Q: What does r2SCAN+rVV10, against HSE06's band edges give for a P atom occupying a S lattice site in ZnCu2SiS4 (space group Pnma, orthorhombic)?
A: The acceptor ionization energy ΔEA from the valence band edge is 0.17 eV and the ionisation energy of the defect's deepest level with respect to the closer band edge is 0.17 eV.